Task: estimate the r²SCAN+D3(BJ)-ATM result for HfSn3O8 (P2) (remark: doubtful: it includes the strain energy of another functional's geometry).
Answer: energy of mixing ΔE_mix (reference states: SnO2 and HfO2, both in space group Pbcn) 10.15 meV per atom

Q: What does r²SCAN+D3(BJ)-ATM give for Hf3SnO8 (P2) (remark: doubtful: it includes the strain energy of another functional's geometry)?
A: The energy of mixing ΔE_mix (reference states: SnO2 and HfO2, both in space group Pbcn) is 9.636 meV per atom.

Task: estimate the HSE result for HfSnO4 (Pnc2) (remark: doubtful: it includes the strain energy of another functional's geometry).
Answer: energy of mixing ΔE_mix (reference states: SnO2 and HfO2, both in space group Pbcn) 14.57 meV per atom